DFT results

Task: estimate the AM05 result for CrFeAs (P4/nmm) (remark: doubtful).
Answer: net magnetization 0.3 μ_B/atom

Q: What does DFT-PBE give for the (010) surface of HfVO4 (Pc) (14.8 Å film)?
A: The net magnetization is 0.2 μ_B/atom.

Q: What does AM05 give for the (100) CoCu surface (C2/m) (4.0 Å film)?
A: The net magnetization is 0.8 μ_B/atom.

Task: estimate the DFT-PBEsol result for the (001) C38-type manganese aluminum germanide surface (5.8 Å film).
Answer: net magnetization 0.8 μ_B/atom